First-principles data

Si4GeC3 in P-43m / DFT (PBEsol) (remark: doubtful) / density of states within about 0.4 eV of the Fermi energy 0.116 states/eV per atom
ordered Ta₀.₅Nb₀.₅P in Cm, monoclinic, neutral Vac_P defect (site 6 of 6), 36-atom cell / DFT (r2SCAN) / density of states within about 0.4 eV of the Fermi energy 0.274 states/eV per atom